DFT results

SnGe (space group Pmna), (100) surface, 6.4 Å film, hydrogen-capped by DFT (r2SCAN) => calculated band gap 1.09 eV
GaBAsSb (space group R3m), neutral As vacancy, 28-atom cell by DFT (LDA) => largest shift of a host atom 0.541 Å